Simulation summary

The (041) surface plane of gadolinium molybdenum boride (GdMoB4) (Pbam, orthorhombic) was studied in r²SCAN, where its E_vac − E_F equals 3.92 eV.